Calculated properties

We ran r2SCAN on HSE06 geometries on Cu on C's site in C (Fd-3m) (charge -1, spin 1, about C2v symmetry, nucleus: C with 3 C at 1.50 Å and 1 Cu at 1.81 Å, 1.81 Å from the atom with the most spin, mean of 2 alike) (remark: in a test radical the isotropic part was over 25% off the all-electron value) and found that its carbon-13 contact hyperfine coupling is 49.6 MHz and its ¹³C anisotropic hyperfine parameter b (A∥ = a + 2b) is 21.3 MHz.
We ran DFT-HSE06 on the W_i defect in 4H-silicon carbide (4H polytype, charge +3, spin 1/2, about Cs symmetry, nucleus: C with 3 Si at 1.87 to 1.97 Å and 1 W at 1.98 Å, 1.98 Å from the atom with the most spin) and found that its carbon-13 contact hyperfine coupling is -1.04 MHz, its ¹³C anisotropic hyperfine parameter b (A∥ = a + 2b) is 13.3 MHz, its atomic spin population (Voronoi partitioning) is 0.117 electrons, its spin-up minus spin-down s occupation in the atom's PAW sphere is 0.002 electrons and its p-orbital spin population in the atom's PAW sphere is 0.055 electrons.